Computed values

With r2SCAN meta-GGA, we obtain for KScHf2O6 (Amm2) (remark: doubtful) an electron effective mass m* of 2.20 m0.

Calculations on CsFeS2 (Immm) ([010] axis strained uniaxially by +1%) with DFT (PBE) (remark: doubtful: it relaxed to a cell whose proportions differ from the given one's by over 8%) yield an electron effective mass m* of 3.20 m0.

With DFT (PBEsol), we obtain for ordered Mg0.8Zn0.2O (I4/m) an electron effective mass m* of 0.32 m0.

With LAK, we obtain for SrCaAsI (Pmm2) an electron effective mass m* of 0.32 m0.

Calculations on cubic SrZrO3 (Pm-3m) (under 7.5 GPa pressure) with DFT (PBE) yield an electron effective mass m* of 0.49 m0.

Calculations on HfSiC2 (P63mc) with DFT (PBE) yield an electron effective mass m* of 0.53 m0.

When GaP0.25As0.75 (alloy, F-43m) is measured, the electron mass is 0.15 m_e (5.7e+18 carriers per cm³, 300 K, n-type, reflectivity and Faraday rotation). Calculations on ordered GaP0.25As0.75 (Amm2) with DFT (PBEsol) yield an electron effective mass m* of 0.05 m0.

Calculations on ZnSnGe2O4 (I4mm) with DFT-LDA yield an electron effective mass m* of 0.64 m0.